Simulation summary

Ni4B3 (space group C2/c) by DFT-PBEsol => highest phonon energy ħω_max 91 meV
Pt2Te3 (space group R-3m) by PBEsol + SOC => highest phonon energy ħω_max 23 meV